Compound	Symmetry	System	Functional	Remark	Result
thallium rhenium bromide (Tl$_2$ReBr$_6$)	No. 12	Br-site Se (Se$_\text{Br}$) (site 1 of 2), 1 of 24 replaced	PET-OMat-S (machine-learned potential)	not the ground state; doubtful: it includes the strain energy of another functional's geometry	substitution energy 1.21 eV
iron rhodium germanide (FeRh$_2$Ge)	-	thin (100)-oriented layer, ~8 Å thick, indexed on the ordered crystal's axes, outermost Fe replaced by Ru	r2SCAN meta-GGA	-	net moment 0.87 μB/atom
hexagonal close-packed Ti	-	substitutional Sr (Sr$_\text{Ti}$), 2.08% Sr doping	r2SCAN meta-GGA	-	density of states within about 0.4 eV of the Fermi level 1.146 states/eV per atom
La-Zn-In compound La$_6$ZnIn$_5$	No. 65	(010) facet, t$_{film}$ = 16.4 Å	DFT (PBEsol)	doubtful: the cells may differ in a second way, such as a distortion that only some of them made, so their differences needn't come from the stated change	surface energy 0.83 J/m2